Calculated properties

Crystal & Functional & Remark & r(N···H) in the product (cleaved bond) [angstrom] & MBO of the broken N–H bond in the product & d(Co–N) of the new bond in the product [angstrom] & Mayer bond order of the product's new cobalt–nitrogen bond & d(Co–H) of the new bond in the product [angstrom] & Mayer bond order of the product's new cobalt–hydrogen bond \\
\hline
gas-phase oxidative addition of NH3 to CoH(PF3)3 to form CoH2(NH2)(PF3)3 & ωB97X-D3(BJ) & a species has a lower, rearranged form; the path may end in a higher isomer of the product; a species is a high-lying quintet, not what would really form & 3.48 & 0.00 & 1.85 & 1.04 & 1.74 & 0.42 \\